| crystal | space group | case | method | remark | formation energy [eV] |
|---|---|---|---|---|---|
| Tl₂MnGeCl₆ | R3̄ | neutral chlorine self-interstitial, 30-atom supercell, referenced to the pure elements | DFT (PBEsol) | not the ground state | -0.01 |
| HfNb3V2N6 | P3m1 | neutral V vacancy (site 1 of 2), 48-atom cell, from the pure elements | DFT (PBEsol) | - | 3.34 |
| CaPdNi₂ | R3̄m | neutral palladium vacancy (6-fold site), 36-atom supercell, referenced to the pure elements | r²SCAN+rVV10 | doubtful: it includes the strain energy of another functional's geometry | 2.39 |
| SrZnGa₂Sn | Imm2 | neutral gallium vacancy (5-fold site), 25-atom supercell, referenced to the pure elements | r2SCAN meta-GGA | - | 1.13 |
| LaNiO₆At | P312 | neutral hydrogen interstitial, 27-atom supercell, referenced to the pure elements | r²SCAN+rVV10 | - | 2.20 |
| BaCaAu₂As₂ | P3̄m1 | neutral barium self-interstitial, 24-atom supercell, referenced to the pure elements | r²SCAN+SOC | doubtful: a label or description may not fit the structure that was computed | 2.53 |
| InAl₂BN₄ | P4̄2m | neutral nitrogen vacancy, 32-atom supercell, referenced to the pure elements | PBEsol+D3 | doubtful: it includes the strain energy of another functional's geometry | 3.23 |
| Cd3Zn2SeTe4 | R3m | neutral Zn vacancy (site 1 of 2), 40-atom cell, from the pure elements | HSE06 hybrid DFT | doubtful: it includes the strain energy of another functional's geometry | 3.24 |
| MoSiC₂ | P4̄m2 | neutral silicon-on-molybdenum antisite, 32-atom supercell, referenced to the pure elements | PET-OMAD-S (machine-learned potential) | - | -1.35 |
| AuAgIn | I4mm | neutral Ag-on-Au antisite, 27-atom cell, from the pure elements | PET-OMAD-S (machine-learned potential) | - | 0.24 |
| NaAg₃HfS₄ | P4̄3m | neutral sodium vacancy, 36-atom supercell, referenced to the pure elements | HSE06 hybrid DFT | doubtful: it includes the strain energy of another functional's geometry | 3.34 |
| Y₂BiSbO₈ | Cmmm | neutral oxygen vacancy (next to 1 Sb and 2 Y), 24-atom supercell, referenced to the pure elements | r2SCAN meta-GGA | - | 2.93 |
| Ca₂Pt₃Cu | R3̄m | neutral platinum-on-calcium antisite, 24-atom supercell, referenced to the pure elements | DFT (PBEsol) | - | 1.94 |
| MgLaZn₂In | I4̄m2 | neutral magnesium-on-zinc antisite, 25-atom supercell, referenced to the pure elements | DFT (PBEsol) | - | 0.72 |
| Hf₃Co₂Ni₄Si₆ | C2/m | neutral silicon-on-cobalt antisite, 45-atom supercell, referenced to the pure elements | OFR2 | doubtful: it includes the strain energy of another functional's geometry | 1.61 |
| Ga₄Al₃P₂As₅ | Cm | neutral arsenic vacancy (site 5 of 5), 42-atom supercell, referenced to the pure elements | vdW-DF2 | doubtful: it includes the strain energy of another functional's geometry | 3.10 |
| Ag₂SnSb | P2₁/m | neutral hydrogen interstitial, 32-atom supercell, referenced to the pure elements | DFT (PBEsol) | - | 0.64 |
| Ra₂YOsO₆ | I4/mmm | neutral yttrium-on-osmium antisite, 40-atom supercell, referenced to the pure elements | GAM | not the ground state; doubtful: it includes the strain energy of another functional's geometry | -3.14 |
| ScInGa₂N₄ | C2/m | neutral gallium vacancy, 32-atom supercell, referenced to the pure elements | r2SCAN meta-GGA | - | 5.64 |
| Ga₆NP₂As₃ | C2 | neutral hydrogen interstitial, 36-atom supercell, referenced to the pure elements | PET-OMAD-S (machine-learned potential) | - | 0.12 |
| Pd3Se2 | R32 | neutral Pd-on-Se antisite, 45-atom cell, Pd-rich | HSE06 hybrid DFT | doubtful: it includes the strain energy of another functional's geometry | 1.71 |
| CaY₂ZrP₄ | P2/m | neutral yttrium vacancy (site 2 of 2), 32-atom supercell, referenced to the pure elements | DFT-LDA | doubtful: it includes the strain energy of another functional's geometry | 7.64 |
| AgGa₆Sn | P4/mmm | neutral tin vacancy, 32-atom supercell, referenced to the pure elements | vdW-DF2 | doubtful: it includes the strain energy of another functional's geometry | -1.12 |
| CaSc₂MoO₆ | R3 | neutral calcium-on-scandium antisite (site 1 of 2), 40-atom supercell, referenced to the pure elements | r2SCAN meta-GGA | - | 0.80 |